| compound | space group | case | functional | remark | result |
|---|---|---|---|---|---|
| surface reaction Si3H8* → SiH3SiH2SiH2* + H* over CoSi(100) (Co/Si termination) at an iPr-amd coverage of 1.3 per nm² | - | 1.56 nm² cell, iPr-amd: N,N'-diisopropylacetamidinate | RPBE//rev-vdW-DF2 | not checked against measurements; an adsorbate has partly split; an adsorbed state may be short-lived; it may split as it lands | reaction energy (each species adsorbed separately) 0.01 eV |
| 4H-silicon carbide | - | B–Ga complex (BSi–GaSi), 4H polytype, charge -1, spin 1/2, on the hexagonal site of Si and the hexagonal site of Si, about C1 symmetry, nucleus: Si with 4 C at 1.89 to 1.90 Å, 1.89 Å from the atom with the most spin | r2SCAN on HSE06 geometries | the isotropic part lacks core polarization | isotropic ²⁹Si hyperfine coupling a 21.1 MHz; axial ²⁹Si hyperfine coupling b (A∥ = a + 2b) -1.26 MHz |
| barium fluoride (BaF2) | #225 | fluorite-type structure, in shear on (001) along [100], other stresses relaxed | RPBE | - | true shear stress (at 1.4% shear strain) 0.28 GPa; true shear stress (at 3.5% shear strain) 0.68 GPa; true shear stress (at 7% shear strain) 1.35 GPa; true shear stress (at 10.5% shear strain) 2.02 GPa; true shear stress (at 14% shear strain) 2.66 GPa; true shear stress (at 17.5% shear strain) 3.26 GPa |
| O vacancy near the SiO2/4H-SiC interface on the polar basal-plane faces | - | 5.2 Å into the amorphous SiO2 from interface 1, the Si face, (0001), of 4H-SiC against SiO2, total charge 0, reaction: Si-Si + a free H atom → Si• + H-Si, or a bridge of H | RPBE | one path at one site in one model; the start is hardly a minimum; the climb out of an intermediate well exceeds this barrier; more than one step, with one saddle converged; not checked against measurements | forward barrier 0.05 eV |
| Sn segregated at the Σ3 (111)[1-10] symmetric tilt grain boundary in fcc Rh | - | one solute atom per 0.75 nm² | r2SCAN meta-GGA | this method missed its lab check | segregation energy from a substitutional site in bulk Rh (negative if bound) (most stable site) -0.04 eV |
| anatase TiO2 co-doped with 1 Sc substituting for Ti and 1 interstitial Li per 16 formula units | - | lowest arrangement found, stress-free, space group Pmm2, the ideal anatase cell's axes a ≤ b, single domain at 0 K and fixed strain | DFT-LDA | the same calculation in r2SCAN+rVV10 missed its lab check; the cell is polar, so this may be a frozen ferroelectric's response | mean static permittivity 51.1; static permittivity along a 64.7; static permittivity along b 62.8; static permittivity along c 25.9 |
| Si-O bond breaking by acid hydrolysis (H3O⁺, aqueous) in the Si(OH)F2-OSiH3 cluster model of SiO2 | - | no further explicit waters, etchant at 1 mol/L, associative path | LC-ωPBE-D3(BJ)/SMD//B3LYP-D4 | this method missed its lab check; with so few waters the barrier may be far off | Gibbs energy barrier at 25 °C (largest rise from the reactants or any minimum reached first) 98.0 kJ/mol; log10 of the Eyring rate per bond in s⁻¹ (25 °C, 1 mol/L of etchant) -4.4 |
| polar orthorhombic (Pca21) ZrO2 with Be on 3.12% of the cation sites and compensating vacancies on 1.56% of the O sites | - | clamped to the polar phase's (111) plane at -2% biaxial strain, in its own lowest orientation, one quasi-random Zr31BeO63 cell | r2SCAN+rVV10 | not checked against measurements | energy relative to the polar Pca21 film 0.0 meV per formula unit |